Relaxed structures from a DFT study of OH adsorbed on AlN(10-10), with one OH on each top Al and one H on each top N

They can include metastable forms and reference structures, such as a clean host or a free molecule. Learned potentials proposed many of the starting structures, and made any amorphous part.

A slab (Al48H25N48O13, net moment 1 μB), relaxed in r2SCAN+rVV10 with the first 66 atoms held:
134
Lattice="10.556 0 0 -4.6852 8.7729 0 0 0 30" pbc="T T F"
H 3.759 1.331 5
H 6.495 2.793 5.001
H -1.322 4.256 5
H 1.415 5.717 5.001
H 4.154 7.18 5
H -3.665 8.642 5.001
O 1.744 0.235 5.521
O 4.482 1.697 5.521
O 7.219 3.159 5.521
O -0.599 4.622 5.521
O 2.139 6.083 5.521
O 4.877 7.546 5.521
H 8.129 1.276 6.295
H 0.311 2.738 6.295
H 3.049 4.2 6.295
H 5.787 5.662 6.295
H -2.032 7.125 6.295
H 0.706 8.587 6.295
Al 1.382 0.71 7.15
N 8.305 0.917 7.241
Al 4.12 2.172 7.15
N 0.487 2.38 7.241
Al 6.857 3.634 7.15
N 3.225 3.842 7.241
Al -0.961 5.096 7.15
N 5.963 5.304 7.241
Al 1.777 6.558 7.15
N -1.856 6.766 7.241
Al 4.515 8.021 7.15
N 0.882 8.228 7.241
Al 6.636 0.75 8.088
N 3.014 0.944 8.072
Al -1.182 2.212 8.088
N 5.751 2.406 8.072
Al 1.556 3.675 8.088
N 8.489 3.868 8.072
Al 4.293 5.137 8.088
N 0.671 5.33 8.072
Al -3.525 6.599 8.088
N 3.409 6.792 8.072
Al -0.787 8.061 8.088
N -4.409 8.254 8.072
N 6.924 0.212 9.869
Al 2.738 1.462 9.861
N -0.894 1.675 9.868
Al 5.475 2.924 9.861
N 1.844 3.137 9.868
Al -2.343 4.386 9.861
N 4.582 4.599 9.869
Al 0.395 5.848 9.861
N -3.237 6.061 9.869
Al 3.133 7.31 9.861
N -0.499 7.523 9.869
Al -4.685 8.772 9.861
Al 5.278 0.001 10.768
N 1.645 0.212 10.762
Al 8.015 1.463 10.768
N 4.383 1.675 10.762
Al 0.197 2.925 10.768
N 7.121 3.137 10.762
Al 2.935 4.387 10.768
N -0.697 4.599 10.762
Al 5.673 5.849 10.768
N 2.041 6.061 10.762
Al -2.145 7.311 10.768
N 4.778 7.523 10.762
Al 6.837 3.653 12.55
Al 1.77 6.587 12.546
Al 1.366 0.731 12.553
N 8.296 0.944 12.559
Al 4.104 2.194 12.551
N 0.471 2.406 12.56
N 3.213 3.868 12.554
Al -0.975 5.114 12.556
N 5.951 5.332 12.56
N -1.87 6.789 12.561
Al 4.505 8.043 12.554
N 0.873 8.256 12.553
N 3.013 0.94 13.447
N 8.48 3.864 13.445
N 0.682 5.335 13.439
Al -0.775 8.045 13.447
Al 6.648 0.733 13.457
Al -1.172 2.193 13.47
N 5.747 2.404 13.451
Al 1.569 3.655 13.456
Al 4.303 5.118 13.456
Al -3.513 6.575 13.469
N 3.413 6.793 13.451
N -4.405 8.251 13.46
Al -0.006 0.009 15.242
N 6.928 0.209 15.239
Al 2.735 1.472 15.228
Al 5.457 2.946 15.233
N 1.86 3.124 15.234
Al 8.175 4.397 15.237
N 4.576 4.602 15.241
Al 0.405 5.905 15.217
Al 3.129 7.331 15.231
N -0.493 7.541 15.232
N 9.668 1.659 15.264
N 7.313 6.062 15.274
N -0.649 4.533 15.865
N 1.666 0.182 16.092
N 4.397 1.648 16.079
N 7.12 3.098 16.063
N 2.063 6.037 16.08
N 4.792 7.498 16.088
Al 8.018 1.44 16.168
Al 0.224 2.901 16.15
Al 2.943 4.36 16.16
Al 5.668 5.822 16.185
Al -2.113 7.282 16.168
Al 0.609 8.759 16.162
H 1.491 0.507 17.048
H 4.199 1.996 17.024
H 7.012 3.428 17.029
H 1.86 6.377 17.027
H 4.588 7.841 17.034
O 8.141 0.831 17.79
O 0.463 2.554 17.837
O 3.124 3.783 17.79
O 5.747 5.239 17.81
O -1.8 6.802 17.811
O 0.779 8.177 17.791
H 1.297 2.878 18.208
H -1.023 7.225 18.208
H 3.848 4.173 18.294
H -1.707 5.096 18.276
H 1.495 8.572 18.302
H -0.962 3.724 18.446
O -1.844 4.127 18.362
H 6.431 5.487 18.435
H 8.612 1.339 18.455
